Computed values

compound  theory  calculated band gap [eV]
pyrite-type HAlO2  HSE06  7.3